{"compound": "Ba6ZrTe3Se5", "space_group": "Fmm2", "method": "LDA", "remark": "doubtful: it includes the strain energy of another functional's geometry", "formation enthalpy [eV atom⁻¹]": -1.75}
{"compound": "Ga3AlSb2As2", "space_group": "Fmm2", "method": "HSE06", "isotropic aggregate VP [km/s]": 4.765, "speed of sound (shear waves, polycrystal) [km/s]": 2.793, "Debye temperature (elastic) [K]": 311.6}
{"compound": "YLuOs₄Si₄", "space_group": "Cmmm", "method": "PET-OMAD-S (machine-learned potential)", "volume per atom [Å³/atom]": 16.2}
{"compound": "HfMoNb₂Ge₂", "space_group": "I4mm", "method": "OFR2", "mean density of states in a window of roughly ±0.2 eV centred on EF [states/eV per atom]": 0.643}
{"compound": "Ag₄Li₂InGa", "space_group": "Cmmm", "system": "lattice parameters set to Ag₄Zn₂InGa values", "method": "r²SCAN+SOC", "mean density of states in a window of roughly ±0.2 eV centred on EF [states/eV per atom]": 0.305}
{"compound": "LiCa₂PSe", "space_group": "P4/mmm", "system": "biaxially strained by -4.5% in the (001) plane, cell otherwise fixed", "method": "DD-r²SCANH", "calculated min. direct gap [eV]": 2.599}
{"compound": "La2Mn3CoGe4", "space_group": "C222", "method": "r²SCAN", "formation enthalpy [eV atom⁻¹]": -0.59}
{"compound": "Ta₂Nb₇", "space_group": "C2/m", "system": "+1% equibiaxial strain in (100)", "method": "PBEsol", "lowest optical phonon frequency at Γ (imaginary shown as negative) [cm-1]": 72.06}
{"compound": "Pb₅C₄Ge", "space_group": "I4̄m2", "method": "PET-MAD-S 1.6 (machine-learned potential)", "lowest optical phonon frequency at Γ (imaginary shown as negative) [cm-1]": 30.04}
{"compound": "Sc3RhIn3Si2", "space_group": "P-62m", "method": "PBEsol", "remark": "doubtful", "mean density of states in a window of roughly ±0.2 eV centred on EF [states/eV per atom]": 0.326}
{"compound": "YAg2In", "space_group": "Fm-3m", "method": "AM05", "mean density of states in a window of roughly ±0.2 eV centred on EF [states/eV per atom]": 0.339, "⟨vF⟩ [10⁵ m/s]": 7.290}
{"compound": "Ti₃CuAl₂", "space_group": "P3m1", "method": "HSE06", "mean density of states in a window of roughly ±0.2 eV centred on EF [states/eV per atom]": 0.789}
{"compound": "Ba₂CuAg", "space_group": "R3m", "method": "LDA", "mean density of states in a window of roughly ±0.2 eV centred on EF [states/eV per atom]": 0.649, "⟨vF⟩ [10⁵ m/s]": 3.841}
{"compound": "Au₂SbSe", "space_group": "Cm", "method": "PBEsol", "calculated VBM–CBM gap [eV]": 0.00}
{"compound": "NiCu3Ag2", "space_group": "P-3m1", "system": "+1% uniaxial strain along [0001]", "method": "EAM (force field)", "volume per atom [Å³/atom]": 14.0}
{"compound": "AlB2-type ScB2", "space_group": "P6/mmm", "system": "-1.6% biaxial strain in the (0001) plane", "method": "TM", "mean density of states in a window of roughly ±0.2 eV centred on EF [states/eV per atom]": 0.306, "⟨vF⟩ [10⁵ m/s]": 6.225, "energy difference ΔE with respect to the unstrained lattice [meV/atom]": 9.300, "average in-plane stress (tensile positive) [GPa]": -8.839}
{"compound": "WRuCu₂", "space_group": "Amm2", "method": "PBEsol", "lowest optical phonon frequency at Γ (imaginary shown as negative) [cm-1]": 85.61, "electron-phonon coupling strength λ": 0.448, "electron mean free path λ (300 K) [nm]": 3.603}
{"compound": "CaAu₅", "space_group": "P6/mmm", "method": "r²SCAN", "volume per atom [Å³/atom]": 20.6}
{"compound": "ZrWCoSi2", "space_group": "I-4m2", "method": "SevenNet-l3i5 (machine-learned potential)", "arithmetic mean of the Voigt and Reuss shear moduli [GPa]": 26.69, "E_Hill [GPa]": 76.34, "second-order elastic constant C11 [GPa]": 194.1, "second-order elastic constant C12 [GPa]": 192.0, "second-order elastic constant C13 [GPa]": 147.8, "second-order elastic constant C33 [GPa]": 277.1}
{"compound": "In₂PAs", "space_group": "R3m", "system": "+2% equibiaxial strain in (0001)", "method": "PBEsol", "lowest optical phonon frequency at Γ (imaginary shown as negative) [cm-1]": 36.98}
{"compound": "BaAs2B2O7", "space_group": "R32", "method": "r²SCAN", "formation enthalpy [eV atom⁻¹]": -2.28}
{"compound": "La₂Ag₄ZnIn₃", "space_group": "Amm2", "system": "shear strain of +6.75% between the [100] and [010] directions", "method": "r²SCAN", "lowest optical phonon frequency at Γ (imaginary shown as negative) [cm-1]": 18.27}
{"compound": "scheelite-type BaWO4", "space_group": "I41/a", "method": "PET-OMAD-S (machine-learned potential)", "volume per atom [Å³/atom]": 16.5}
{"compound": "C2H2O4", "space_group": "P21/c", "method": "HSE06+D3(BJ)", "remark": "without LO-TO splitting", "maximum zone-center phonon frequency (no LO-TO splitting) [cm-1]": 3028}